Simulation summary

compound; symmetry; method; average volume per atom [A^3/atom]
Rh3CoGa4; P4/mmm, tetragonal; MACE-MPA-0 (machine-learned potential); 13.5
ordered GeSe0.5Te0.5; Pmc21, orthorhombic; rev-vdW-DF2; 26.1
CdInGaGeN4; I-4, tetragonal; MACE-MPA-0+D3(BJ) (machine-learned potential); 13.3
Fe2Pt2PdNi; Cm, monoclinic; EAM (force field); 12.8
Ga3PAs2; C2/m, monoclinic; PBEsol; 17.9
ScZrZn3; Cmcm, orthorhombic; r²SCAN+D3(BJ)-ATM; 17.6
KRbCdCl2Br2; Cmcm; r2SCAN; 32.6
Ti4AuZn; P4/mmm, tetragonal; PET-OMat-S (machine-learned potential); 16.7
Pb4CdSe2STe2; Cm, monoclinic; r2SCAN; 29.5
CoIrRu16; C2/m, monoclinic; PET-OMat-S (machine-learned potential); 13.7
Pd6Au5Ag; P2/m; r2SCAN; 16.1
NaLi2Nb3Rh3In3; Imm2, orthorhombic; HSE06; 16.0